Calculated properties

Crystal; Symmetry; Case; Method; Result
RhAl; P213, cubic; using the PdAl cell parameters; r2SCAN meta-GGA; "mean distance to the closest neighbouring atom 2.536 Å; average distance from the Rh site to its 13 nearest neighbors 2.784 Å"
LN-type ZnSnO3; -; +3.6% strain along [1-100], no Poisson relaxation; HSE06 hybrid DFT; "mean distance to the closest neighbouring atom 2.030 Å; smallest first-neighbour distance of tin 2.045 Å; longest Sn bond length in the first coordination shell 2.139 Å"
half-Heusler MgCuSb; F-43m, cubic; (001) in-plane biaxial strain of +3%, no out-of-plane cell relaxation; r2SCAN meta-GGA; "mean distance to the closest neighbouring atom 2.732 Å; smallest first-neighbour distance of antimony 2.732 Å; longest Sb bond length in the first coordination shell 2.732 Å"
ZrNi7; P-6m2; on the lattice of TaNi7; r2SCAN meta-GGA; "mean distance to the closest neighbouring atom 2.447 Å; average distance from the Zr site to its 12 nearest neighbors 2.544 Å"
Ga7P6Sb; Cm, monoclinic; using the In7P6Sb cell parameters; r2SCAN meta-GGA; "mean distance to the closest neighbouring atom 2.551 Å; average distance from the Ga site to its 4 nearest neighbors 2.597 Å"
CdMgSe2; P3m1, trigonal; under +2.4% shear between [11-20] and [1-100]; r2SCAN meta-GGA; "mean distance to the closest neighbouring atom 2.598 Å; smallest first-neighbour distance of magnesium 2.574 Å; longest Mg bond length in the first coordination shell 2.597 Å"
Zr2IrNi; Amm2; on the lattice of Zr2CoNi; r2SCAN meta-GGA; "mean distance to the closest neighbouring atom 2.641 Å; average distance from the Ir site to its 9 nearest neighbors 2.691 Å"
L10 AuCu; P4/mmm; +1.6% uniaxial strain along [110], other dimensions held; r2SCAN meta-GGA; "mean distance to the closest neighbouring atom 2.698 Å; smallest first-neighbour distance of copper 2.698 Å; longest Cu bond length in the first coordination shell 2.860 Å"
AgNiS2; P63/mmc, hexagonal; (0001) in-plane biaxial strain of +2.25%, no out-of-plane cell relaxation; r2SCAN meta-GGA; "mean distance to the closest neighbouring atom 2.328 Å; smallest first-neighbour distance of silver 2.390 Å; longest Ag bond length in the first coordination shell 2.390 Å"
Sr2BiSbO6; R-3, rhombohedral; using the Ca2BiSbO6 cell parameters; HSE06 hybrid DFT; "mean distance to the closest neighbouring atom 2.097 Å; average distance from the Sr site to its 6 nearest neighbors 2.629 Å"
Mg2CdSn3O6; Cm; +2.25% shear strain between [100] and [010]; HSE06+D3; "mean distance to the closest neighbouring atom 2.055 Å; smallest first-neighbour distance of tin 2.086 Å; longest Sn bond length in the first coordination shell 2.200 Å"
Cr8Ir; I4/mmm, tetragonal; +3% strain along [001], no Poisson relaxation; r2SCAN meta-GGA; "mean distance to the closest neighbouring atom 2.421 Å; smallest first-neighbour distance of iridium 2.587 Å; longest Ir bond length in the first coordination shell 2.928 Å"